DFT results

r²SCAN predicts that triclinic Be2(BO3)F·H2O in P1, triclinic has a formation energy per atom of -2.42 eV per atom.